Simulation summary

Within DFT-r2SCAN, an added Rh atom in a-SrTiO₃ (in charge state -1, EF = (E_VBM + E_CBM)/2, averaged over the most favourable site per cell) (remark: not checked against measurements; a learned potential made the glass) is found to have a heat of solution relative to bulk Rh of 3.20 eV and a solution energy relative to a free Rh atom of -2.21 eV.
A Ga atom (bonded to 4 O at 1.83 to 1.87 Å) (the higher in coupling of 2 such) in amorphous Ga-Zn-O with Ga:Zn = 2:1 (non-defective cell, melt-quench realization 5) was studied in LAK on r²SCAN geometries (remark: such values missed their lab check; a learned potential made the glass), where its nuclear quadrupole coupling constant C_Q of ⁷¹Ga equals 14.3 MHz.